DFT results

Task: estimate the the mean of r2SCAN and BEEF-vdW result for oxygen adsorbed on Rh(111) strained by +3%.
Answer: energy of adsorption of oxygen at 1/4 ML surface coverage -2.06 eV, incremental adsorption energy of O from 1/4 to 1/2 ML coverage -1.66 eV, adsorption energy of oxygen on increasing the coverage from 1/2 to 1 ML -1.13 eV, work function at 1/4 ML relative to the clean surface 0.41 eV, perpendicular O vibrational frequency at 1/4 ML 409 cm-1 and surface–subsurface layer swap energy with adsorbed O 0.00 eV atom⁻¹

Q: What does PET-MAD (a learned potential) give for oxygen on a monolayer of Al on Re(0001)?
A: The energy of adsorption of oxygen at 1/4 ML surface coverage is -5.48 eV, the incremental adsorption energy of O from 1/4 to 1/2 ML coverage is -5.17 eV, the adsorption energy of oxygen on increasing the coverage from 1/2 to 1 ML is -6.14 eV and the perpendicular O vibrational frequency at 1/4 ML is 386 cm-1.

Q: What does PET-MAD (a learned potential) give for oxygen adsorbed on a Rh bilayer on Ru(0001)?
A: The energy of adsorption of oxygen at 1/4 ML surface coverage is -3.02 eV, the incremental adsorption energy of O from 1/4 to 1/2 ML coverage is -2.51 eV, the adsorption energy of oxygen on increasing the coverage from 1/2 to 1 ML is -1.44 eV and the perpendicular O vibrational frequency at 1/4 ML is 505 cm-1.

Task: estimate the PET-MAD (a learned potential) result for oxygen adsorbed on Au(111) strained by +2%.
Answer: energy of adsorption of oxygen at 1/4 ML surface coverage -0.978 eV, incremental adsorption energy of O from 1/4 to 1/2 ML coverage -0.414 eV, adsorption energy of oxygen on increasing the coverage from 1/2 to 1 ML 1.24 eV and perpendicular O vibrational frequency at 1/4 ML 333 cm-1

Q: What does PET-MAD (a learned potential) give for oxygen on a monolayer of Zn on Ir(111) at +3% strain?
A: The energy of adsorption of oxygen at 1/4 ML surface coverage is -3.61 eV, the incremental adsorption energy of O from 1/4 to 1/2 ML coverage is -3.16 eV, the adsorption energy of oxygen on increasing the coverage from 1/2 to 1 ML is -0.935 eV and the perpendicular O vibrational frequency at 1/4 ML is 407 cm-1.

Task: estimate the the mean of r2SCAN and BEEF-vdW result for oxygen on Al(111) at +10.8% strain.
Answer: energy of adsorption of oxygen at 1/4 ML surface coverage -4.41 eV, incremental adsorption energy of O from 1/4 to 1/2 ML coverage -4.87 eV and surface–subsurface layer swap energy with adsorbed O 0.00 eV atom⁻¹

Q: What does r2SCAN (VASP, four layers) give for oxygen on Re(0001)?
A: The energy of adsorption of oxygen at 1/4 ML surface coverage is -3.72 eV, the incremental adsorption energy of O from 1/4 to 1/2 ML coverage is -3.58 eV, the work function at 1/4 ML relative to the clean surface is 0.11 eV and the perpendicular O vibrational frequency at 1/4 ML is 551 cm-1.

Task: estimate the the mean of r2SCAN and BEEF-vdW result for oxygen adsorbed on Be(0001) strained by -4.9% (remark: the structure didn't stay intact).
Answer: energy of adsorption of oxygen at 1/4 ML surface coverage -3.51 eV, incremental adsorption energy of O from 1/4 to 1/2 ML coverage -2.71 eV, adsorption energy of oxygen on increasing the coverage from 1/2 to 1 ML 0.495 eV, work function at 1/4 ML relative to the clean surface 0.41 eV, perpendicular O vibrational frequency at 1/4 ML 553 cm-1 and surface–subsurface layer swap energy with adsorbed O 0.00 eV atom⁻¹

Q: What does BEEF-vdW (Quantum ESPRESSO) give for oxygen on Ni(111)?
A: The energy of adsorption of oxygen at 1/4 ML surface coverage is -2.23 eV, the incremental adsorption energy of O from 1/4 to 1/2 ML coverage is -1.20 eV, the work function at 1/4 ML relative to the clean surface is 0.81 eV and the perpendicular O vibrational frequency at 1/4 ML is 485 cm-1.

Q: What does BEEF-vdW (VASP, free layers: 2, layers: 4, spin orbit: False) give for oxygen adsorbed on +6%-strained Mg(0001) with a subsurface Pb layer?
A: The energy of adsorption of oxygen at 1/4 ML surface coverage is -4.39 eV and the incremental adsorption energy of O from 1/4 to 1/2 ML coverage is -4.64 eV.

Task: estimate the BEEF-vdW (VASP) result for O* on the W(110)-supported Re monolayer.
Answer: energy of adsorption of oxygen at 1/4 ML surface coverage -3.27 eV and perpendicular O vibrational frequency at 1/4 ML 487 cm-1

Q: What does PET-MAD (a learned potential) give for oxygen chemisorbed on a one-atom-thick magnesium overlayer on the (0001) face of osmium at +8 percent strain?
A: The energy of adsorption of oxygen at 1/4 ML surface coverage is -5.26 eV, the incremental adsorption energy of O from 1/4 to 1/2 ML coverage is -5.03 eV, the adsorption energy of oxygen on increasing the coverage from 1/2 to 1 ML is -4.07 eV and the perpendicular O vibrational frequency at 1/4 ML is 356 cm-1.

Task: estimate the r2SCAN (VASP) result for oxygen on a monolayer of Ni on Cu(111) at +7.5% strain.
Answer: energy of adsorption of oxygen at 1/4 ML surface coverage -3.25 eV and work function at 1/4 ML relative to the clean surface 0.54 eV

Q: What does r2SCAN (VASP) give for O/Fe/Cu/Fe(110)?
A: The energy of adsorption of oxygen at 1/4 ML surface coverage is -3.66 eV, the incremental adsorption energy of O from 1/4 to 1/2 ML coverage is -2.24 eV, the adsorption energy of oxygen on increasing the coverage from 1/2 to 1 ML is -1.35 eV and the perpendicular O vibrational frequency at 1/4 ML is 428 cm-1.

Q: What does PET-MAD (a learned potential) give for oxygen on a monolayer of Pt on Ir on Pt(111) at +0.6% strain?
A: The energy of adsorption of oxygen at 1/4 ML surface coverage is -2.14 eV, the incremental adsorption energy of O from 1/4 to 1/2 ML coverage is -1.53 eV, the adsorption energy of oxygen on increasing the coverage from 1/2 to 1 ML is -0.492 eV and the perpendicular O vibrational frequency at 1/4 ML is 451 cm-1.

Q: What does BEEF-vdW (Quantum ESPRESSO) give for oxygen on a monolayer of Rh on Cu(111) at +1% strain?
A: The energy of adsorption of oxygen at 1/4 ML surface coverage is -1.99 eV, the incremental adsorption energy of O from 1/4 to 1/2 ML coverage is -0.996 eV, the adsorption energy of oxygen on increasing the coverage from 1/2 to 1 ML is 0.0409 eV, the work function at 1/4 ML relative to the clean surface is 0.42 eV and the perpendicular O vibrational frequency at 1/4 ML is 544 cm-1.

Q: What does HSE06 (VASP) give for oxygen on a monolayer of Pd on Ir(111) at -2% strain?
A: The energy of adsorption of oxygen at 1/4 ML surface coverage is -0.624 eV, the incremental adsorption energy of O from 1/4 to 1/2 ML coverage is 0.0522 eV, the adsorption energy of oxygen on increasing the coverage from 1/2 to 1 ML is 1.68 eV and the work function at 1/4 ML relative to the clean surface is 1.08 eV.

Task: estimate the PET-MAD (a learned potential) result for oxygen adsorbed on -1%-strained Re(0001) with a subsurface Ir layer.
Answer: energy of adsorption of oxygen at 1/4 ML surface coverage -4.34 eV, incremental adsorption energy of O from 1/4 to 1/2 ML coverage -4.30 eV, adsorption energy of oxygen on increasing the coverage from 1/2 to 1 ML -3.86 eV and perpendicular O vibrational frequency at 1/4 ML 527 cm-1

Task: estimate the BEEF-vdW (Quantum ESPRESSO, free layers: 2, k points: 12, layers: 6) result for oxygen on Pd(111) at -4.8% strain.
Answer: energy of adsorption of oxygen at 1/4 ML surface coverage -0.813 eV and work function at 1/4 ML relative to the clean surface 0.68 eV

Task: estimate the the mean of r2SCAN and BEEF-vdW result for oxygen adsorbed on +4%-strained Ru(0001) with a subsurface Ir layer.
Answer: energy of adsorption of oxygen at 1/4 ML surface coverage -3.02 eV, incremental adsorption energy of O from 1/4 to 1/2 ML coverage -2.46 eV, adsorption energy of oxygen on increasing the coverage from 1/2 to 1 ML -1.99 eV, work function at 1/4 ML relative to the clean surface 0.23 eV, perpendicular O vibrational frequency at 1/4 ML 441 cm-1 and surface–subsurface layer swap energy with adsorbed O 0.29 eV atom⁻¹

Q: What does r2SCAN (our DFT code, free layers: 2, k points: 12, layers: 4) give for oxygen adsorbed on Ir(111) strained by +4.5%?
A: The energy of adsorption of oxygen at 1/4 ML surface coverage is -2.33 eV, the work function at 1/4 ML relative to the clean surface is -0.064 eV and the perpendicular O vibrational frequency at 1/4 ML is 407 cm-1.

Task: estimate the PET-MAD (a learned potential) result for oxygen on Th(111) at +2% strain.
Answer: energy of adsorption of oxygen at 1/4 ML surface coverage -6.64 eV, incremental adsorption energy of O from 1/4 to 1/2 ML coverage -6.46 eV, adsorption energy of oxygen on increasing the coverage from 1/2 to 1 ML -6.62 eV and perpendicular O vibrational frequency at 1/4 ML 361 cm-1

Task: estimate the PET-MAD (a learned potential) result for O on 2 ML Re/Ta(110) under -4.8% strain.
Answer: energy of adsorption of oxygen at 1/4 ML surface coverage -4.70 eV, incremental adsorption energy of O from 1/4 to 1/2 ML coverage -4.48 eV, adsorption energy of oxygen on increasing the coverage from 1/2 to 1 ML -3.80 eV and perpendicular O vibrational frequency at 1/4 ML 524 cm-1

Task: estimate the r2SCAN (our DFT code) result for oxygen chemisorbed on a one-atom-thick titanium overlayer on the (110) face of molybdenum at -1.8 percent strain.
Answer: energy of adsorption of oxygen at 1/4 ML surface coverage -6.05 eV, incremental adsorption energy of O from 1/4 to 1/2 ML coverage -5.56 eV, adsorption energy of oxygen on increasing the coverage from 1/2 to 1 ML -4.52 eV, work function at 1/4 ML relative to the clean surface -0.27 eV and perpendicular O vibrational frequency at 1/4 ML 514 cm-1